{"formula": "MeSH adsorbed on bare RuAl(110)", "case": "molecularly adsorbed at 1.00 per nm²", "xc": "vdW-DF2", "remark": "at best metastable, as a reacted form is lower in r2SCAN+rVV10", "shortest bond from adsorbate S to surface Ru [Å]": 2.46}